Simulation summary

| Formula | Space group | Case | Method | Remark | Result |
|---|---|---|---|---|---|
| zinc blende GaAs | No. 216 | O_As-Te_As pair, charge +1, spin 1/2, about C1 symmetry, nucleus: O with 3 Ga at 1.97 to 2.02 Å, part of the defect, 3.04 Å from the atom with the most spin | DD-PBE0 on HSE06 geometries | this charge is never the stable one | isotropic ¹⁷O hyperfine coupling a -153 MHz; axial ¹⁷O hyperfine coupling b (A∥ = a + 2b) -5.41 MHz; quadrupole coupling eQVzz/h of ¹⁷O 6.67 MHz; net spin on the atom (in its Voronoi cell) 0.084 electrons |
| a-InGaZnO (In:Ga:Zn = 1:4:1) | - | Zn atom (bonded to 4 O at 1.88 to 2.16 Å), defect-free quenched configuration #5 | r2SCAN meta-GGA | such values missed their lab check; a learned potential made the glass | quadrupole coupling C_Q of ⁶⁷Zn 28.9 MHz; field-gradient asymmetry η 0.78 |
| wet-chemical oxidation of SiGe by aqueous peracetic acid as modeled at the Si-H bond of the SiH(GeH3)2-H cluster | - | single-step oxidation in 1 M etchant, 3 extra water molecules treated explicitly | r2SCAN-D4/SMD//B3LYP-D4 | this method missed its lab check; the change with temperature is unreliable; another saddle is lower in this method | log10 of the Eyring rate per bond in s⁻¹ (80 °C, 1 mol/L of etchant) -1.3 |
| HfO2/SiO2 on Si(110) | - | O atom (bonded to 3 Hf at 1.99 to 2.05 Å; 2.8 Å from the defect's centre; 1.5 Å into the amorphous HfO2 from the SiO2/HfO2 interface nearest the channel's upper face) at an O vacancy (charge 0; 0.9 Å into the amorphous HfO2 from the SiO2/HfO2 interface nearest the channel's upper face) in a stack | r2SCAN ΔSCF on HSE06 geometries | atoms' shifts narrowly missed their lab check; one small model of the interface; includes this model's interface dipole | core-level O 1s binding-energy shift (relative to the mean line inside the amorphous SiO2 on the channel's upper face without the defect) -1.75 eV |